Within GGA-PBEsol, zirconium oxide (ZrO₂) [P4₂/nmc, #137] (uniaxially strained by +0.75% along [110]) is found to have an energy relative to the unstrained cell of 0.790 meV/atom and a uniaxial stress, positive in tension of 3.152 GPa.
Within SevenNet-l3i5 (machine-learned potential), SnSi₂Ge₃ [Imm2, #44] (uniaxially strained by -2% along [010]) is found to have an energy relative to the unstrained cell of 2.457 meV/atom and a uniaxial stress, positive in tension of -1.639 GPa.
Within LDA, hexagonal LaCl3 [P63/m] (-2.4% biaxial strain in the (0001) plane, other dimensions held) is found to have an energy relative to the unstrained cell of 7.602 meV/atom and a mean in-plane stress, positive in tension of -2.116 GPa.
zincblende cadmium(II) sulfide [F4̄3m, #216] (-0.75% (111) biaxial strain) was studied in PET-MAD-S 1.6+D3(BJ) (machine-learned potential), where its energy relative to the unstrained cell equals 0.651 meV/atom and its mean in-plane stress, positive in tension equals -0.613 GPa.
Within PBE+D3(BJ), WMoSSe3 [P3m1] (+1% biaxial strain in the (0001) plane) is found to have an energy relative to the unstrained cell of 2.714 meV/atom and a mean in-plane stress, positive in tension of 2.340 GPa.
Within GGA-PBEsol, In₈Ag₃Ni [C2, #5] (uniaxially strained by +1% along [001]) is found to have an energy relative to the unstrained cell of 0.277 meV/atom and a uniaxial stress, positive in tension of 0.595 GPa.
Within r²SCAN, a sheet of MgSn2O3 (+2% uniaxial strain along a shortest lattice vector) is found to have an energy relative to the unstrained cell of 3.735 meV/atom and a uniaxial stress, positive in tension of 1.759 N/m.
Mo₂W [Fmmm, #69] (uniaxially strained by +1% along [001]) was studied in EAM (force field), where its energy relative to the unstrained cell equals 1.692 meV/atom and its uniaxial stress, positive in tension equals 3.443 GPa.
A two-dimensional crystal of SnHfSe₂Te₂ (biaxial in-plane strain ε = +1%) was studied in MACE-MPA-0 (machine-learned potential), where its energy relative to the unstrained cell equals 1.721 meV/atom and its mean in-plane stress, positive in tension equals 0.583 N/m.
Within PET-MAD-S 1.6 (machine-learned potential), Ga₃Hf₅ [P6₃/mcm, #193] (-2.4% (0001) biaxial strain) is found to have an energy relative to the unstrained cell of 20.73 meV/atom and a mean in-plane stress, positive in tension of -7.332 GPa.
Within GGA-PBEsol, InGa₂AsSb₂ [I4̄m2, #119] (strained +4.5% in shear between [001] and [110]) (remark: doubtful) is found to have an energy relative to the unstrained cell of 3.319 meV/atom.
ZnHgCdSe₃ [Imm2, #44] (uniaxially strained by -2.25% along [100]) was studied in Stillinger-Weber (force field), where its energy relative to the unstrained cell equals 3.184 meV/atom and its uniaxial stress, positive in tension equals -1.723 GPa.